DFT results

hexagonal TiMoSi [P-62m, #189] / PET-OMat-S (machine-learned potential) / G_VRH 83.37 GPa / aggregate Young's modulus Y (VRH) 217.4 GPa / c11 312.3 GPa / c12 143.8 GPa / c13 130.1 GPa / c33 243.8 GPa
rhombohedral CaBi2SnO6 [R3, #146], neutral helium at an interstitial site (He_i), calculated in a cell of 40 atoms / hybrid DFT (HSE06) / largest displacement of a host atom 0.166 Å
cubic PtNiAl2 (110) surface [Fm-3m, #225], 6.3 Å thick layer / EAM (force field) / surface formation energy 1.4 J m-2
trigonal Sr3Mn2FeO9 [P3m1, #156], neutral strontium vacancy defect (Vac_Sr) (site 2 of 3), calculated in a cell of 45 atoms / PBEsol+DMFT / largest persistent d-electron local moment in the paramagnet 3.126 μB / highest instantaneous on-site magnetic moment of the d electrons 3.352 μB